First-principles data

At the anisotropic Eliashberg theory in r2SCAN level, Al$_{7}$Mg in Fm$\bar{3}$m (spin-orbit: if heavy) shows an anisotropic Eliashberg T$_{c}$ (r2SCAN, with any spin-orbit correction) of 0.3 K.
At the anisotropic Eliashberg theory in r2SCAN level, Al$_{5}$Ga$_{4}$ in R$\bar{3}$m (spin-orbit: if heavy) shows an anisotropic Eliashberg T$_{c}$ (r2SCAN, with any spin-orbit correction) of 3.7 K.
According to anisotropic Eliashberg theory in r2SCAN, Al$_{9}$Y$_{2}$La in R$\bar{3}$m has an anisotropic Eliashberg T$_{c}$ (r2SCAN, with any spin-orbit correction) of 0.1 K.
At the anisotropic Eliashberg theory in r2SCAN level, CdZr$_{3}$O in Cmcm (spin-orbit: if heavy) shows an anisotropic Eliashberg T$_{c}$ (r2SCAN, with any spin-orbit correction) of 0.4 K.
According to anisotropic Eliashberg theory in r2SCAN, AlScY$_{2}$N in P4/mmm (spin-orbit: if heavy) has an anisotropic Eliashberg T$_{c}$ (r2SCAN, with any spin-orbit correction) of 0.0 K.
At the anisotropic Eliashberg theory in r2SCAN level, V$_{4}$CAs$_{3}$ in P6$_{3}$/mmc (spin-orbit: if heavy) shows an anisotropic Eliashberg T$_{c}$ (r2SCAN, with any spin-orbit correction) of 0.1 K.
At the anisotropic Eliashberg theory in r2SCAN level, L12 ZrAl3 in Pm-3m (spin-orbit: if heavy) shows an anisotropic Eliashberg T$_{c}$ (r2SCAN, with any spin-orbit correction) of 0.7 K.
According to anisotropic Eliashberg theory in r2SCAN, Ti4NbC3N2 in R3m (spin-orbit: if heavy) has an anisotropic Eliashberg T$_{c}$ (r2SCAN, with any spin-orbit correction) of 7.5 K.
At the anisotropic Eliashberg theory in r2SCAN level, AlRh$_{4}$Sc$_{3}$ in R$\bar{3}$m shows an anisotropic Eliashberg T$_{c}$ (r2SCAN, with any spin-orbit correction) of 0.0 K.
At the anisotropic Eliashberg theory in r2SCAN level, NbTi$_{4}$N$_{4}$ in P3m1 shows an anisotropic Eliashberg T$_{c}$ (r2SCAN, with any spin-orbit correction) of 8.7 K.
At the anisotropic Eliashberg theory in r2SCAN level, CrRbN$_{2}$ in Fd$\bar{3}$m (spin-orbit: if heavy) shows an anisotropic Eliashberg T$_{c}$ (r2SCAN, with any spin-orbit correction) of 3.4 K.
According to anisotropic Eliashberg theory in r2SCAN, Sc4ZrP5 in P63/mmc (spin-orbit: if heavy) has an anisotropic Eliashberg T$_{c}$ (r2SCAN, with any spin-orbit correction) of 8.2 K.
At the anisotropic Eliashberg theory in r2SCAN level, Zr$_{2}$Sc in P6$_{3}$/mmc (spin-orbit: if heavy) shows an anisotropic Eliashberg T$_{c}$ (r2SCAN, with any spin-orbit correction) of 9.9 K.
At the anisotropic Eliashberg theory in r2SCAN level, C54-TiSi$_{2}$ (spin-orbit: if heavy) shows an anisotropic Eliashberg T$_{c}$ (r2SCAN, with any spin-orbit correction) of 0.0 K.
According to anisotropic Eliashberg theory in r2SCAN, Tc$_{2}$Sc in Fd$\bar{3}$m (spin-orbit: if heavy) has an anisotropic Eliashberg T$_{c}$ (r2SCAN, with any spin-orbit correction) of 13.6 K.
According to anisotropic Eliashberg theory in r2SCAN, Zn$_{2}$BeNb$_{4}$Ti in I4/mcm (spin-orbit: if heavy) has an anisotropic Eliashberg T$_{c}$ (r2SCAN, with any spin-orbit correction) of 4.5 K.
According to anisotropic Eliashberg theory in r2SCAN, Ni5Si3 in P63/mcm has an anisotropic Eliashberg T$_{c}$ (r2SCAN, with any spin-orbit correction) of 0.0 K.
According to anisotropic Eliashberg theory in r2SCAN, MoNbSi in Fmmm (spin-orbit: if heavy) has an anisotropic Eliashberg T$_{c}$ (r2SCAN, with any spin-orbit correction) of 7.3 K.
According to anisotropic Eliashberg theory in r2SCAN, ZnNi$_{3}$N in P6$_{3}$/mmc has an anisotropic Eliashberg T$_{c}$ (r2SCAN, with any spin-orbit correction) of 15.2 K.
According to anisotropic Eliashberg theory in r2SCAN, ZnSc$_{3}$O in Pm$\bar{3}$m (spin-orbit: if heavy) has an anisotropic Eliashberg T$_{c}$ (r2SCAN, with any spin-orbit correction) of 0.0 K.
At the anisotropic Eliashberg theory in r2SCAN level, NbTi$_{3}$N$_{4}$ in P6$_{3}$/mmc shows an anisotropic Eliashberg T$_{c}$ (r2SCAN, with any spin-orbit correction) of 17.6 K.
At the anisotropic Eliashberg theory in r2SCAN level, InY$_{4}$N$_{3}$ in P6$_{3}$/mmc (spin-orbit: if heavy) shows an anisotropic Eliashberg T$_{c}$ (r2SCAN, with any spin-orbit correction) of 2.4 K.
According to anisotropic Eliashberg theory in r2SCAN, V$_{3}$TiO in P4/mmm (spin-orbit: if heavy) has an anisotropic Eliashberg T$_{c}$ (r2SCAN, with any spin-orbit correction) of 4.7 K.
According to anisotropic Eliashberg theory in r2SCAN, GaZr$_{3}$O in Cmcm has an anisotropic Eliashberg T$_{c}$ (r2SCAN, with any spin-orbit correction) of 1.0 K.
At the anisotropic Eliashberg theory in r2SCAN level, tetragonal SrSi$_{2}$ (spin-orbit: if heavy) shows an anisotropic Eliashberg T$_{c}$ (r2SCAN, with any spin-orbit correction) of 0.4 K.
According to anisotropic Eliashberg theory in r2SCAN, Pd$_{2}$Li$_{2}$H$_{5}$ in P4/mmm (spin-orbit: if heavy) has an anisotropic Eliashberg T$_{c}$ (r2SCAN, with any spin-orbit correction) of 4.8 K.
According to anisotropic Eliashberg theory in r2SCAN, MgY$_{3}$O in Pm$\bar{3}$m has an anisotropic Eliashberg T$_{c}$ (r2SCAN, with any spin-orbit correction) of 0.0 K.
At the anisotropic Eliashberg theory in r2SCAN level, Pd$_{2}$MgLi$_{3}$H$_{12}$ in P$\bar{4}$m2 (spin-orbit: if heavy) shows an anisotropic Eliashberg T$_{c}$ (r2SCAN, with any spin-orbit correction) of 25.3 K.
According to anisotropic Eliashberg theory in r2SCAN, Tc5Si3 in P63/mcm (spin-orbit: if heavy) has an anisotropic Eliashberg T$_{c}$ (r2SCAN, with any spin-orbit correction) of 1.5 K.
At the anisotropic Eliashberg theory in r2SCAN level, Cu$_{3}$Si in P6$_{3}$/mmc shows an anisotropic Eliashberg T$_{c}$ (r2SCAN, with any spin-orbit correction) of 0.0 K.
According to anisotropic Eliashberg theory in r2SCAN, Al$_{3}$Li in R$\bar{3}$m (spin-orbit: if heavy) has an anisotropic Eliashberg T$_{c}$ (r2SCAN, with any spin-orbit correction) of 2.0 K.
According to anisotropic Eliashberg theory in r2SCAN, TiNb4O5 in P4/mmm (spin-orbit: if heavy) has an anisotropic Eliashberg T$_{c}$ (r2SCAN, with any spin-orbit correction) of 3.3 K.